With r2SCAN+rVV10, we obtain for the etch step (*O)3Si(OH) + HCl(g) → (*O)2SiCl(OH) + *OH (HCl breaking the Si-O back bond) on a-SiO2 with a free-OH surface coverage of 1.4 groups/nm² (four-coordinate Si site, Si-O = 1.62/1.64/1.64/1.66 Å in the initial state, 1.66 Å bond dissociates, 1.45 nm² periodic cell) (remark: one patch of a glass that a learned potential made; one site of one small amorphous model; other bonds change too; the surface is metastable, as it has a lower form; charges from the smooth valence density) a q_Bader(TS) summed over the atoms from the gas of -0.04 e and an overall Bader (AIM) charge on the atoms of gas-phase origin with the products adsorbed on the surface of -0.05 e.

Calculations on the etch step *ZrF5 + HF(g) → *ZrF5-F + H (on 1 O) (HF splitting its H-F bond) on fluorinated monoclinic ZrO2(-111), with 18.0 F per nm² (1.33 nm² cell) with r2SCAN+rVV10 (remark: the surface is metastable, as it has a lower form; charges from the smooth valence density) yield a q_Bader(TS) summed over the atoms from the gas of 0.04 e.

With r2SCAN+rVV10, we obtain for the etch step (*N)2ZrF2 + H2O(g) → (*N)ZrF2(OH) + *NH (H2O breaking the Zr-N back bond; once the site has reacted with 1 HF; Zr in place of the reacting Si atom; the site also has a dative bond to *NH; the site also has a dative bond to *NH2) on β-Si3N4(0001) (NH2: 6.0 nm⁻², NH: 6.0 nm⁻²) (1.50 nm² supercell) (remark: charges from the smooth valence density) an overall Bader (AIM) charge on the atoms of gas-phase origin with the products adsorbed on the surface of -0.19 e.